Simulation summary

With r2SCAN+D4, we obtain for the (110) surface of cubic CeO₂ (t_film = 9.5 Å) a surface energy σ of 1.38 J m⁻². Experimentally, CeO2 (Fm-3m) has a mean surface energy of 0.86 J/m² (surface enthalpy, hydrated surface, averaged over facets, calorimetry on nanoparticles).
Calculations on a sheet of MnTe2 (P-3m1) (1 layer) with HSEsol (remark: doubtful: this k-mesh is coarse for a metal) yield an electron work function of 4.94 eV.